DFT results

* Ru(Me-amd)(CO)2 adsorbed on Ru(10-15) precovered with 23.6 B per nm², 1.69 nm² cell, Me-amd: N,N'-dimethylacetamidinate: rev-vdW-DF2 (remark: the search may have missed a lower arrangement of the layer) smallest bond length between Ru of the adsorbate and B of the surface 2.22 Å, d_min(Ru_ads-Ru_surf) 2.74 Å, smallest bond length between N of the adsorbate and B of the surface 1.48 Å, smallest bond length between C of the adsorbate and B of the surface 1.61 Å, smallest bond length between C of the adsorbate and Ru of the surface 2.03 Å, maximum Ru–N bond distance in the adsorbate 2.18 Å